Formula & Symmetry & Functional & Ratio of absorption cross-section to particle volume for a small sphere suspended in water at wavelengths of 400 to 700 nm [μm²/μm³] & Ratio of absorption cross-section to particle volume for a small sphere suspended in water at wavelengths of 700 to 1350 nm [μm²/μm³] \\
\hline
Mg$_3$Pt$_{12}$Cu & P4/mmm & r²SCAN & 15 & 3.2 \\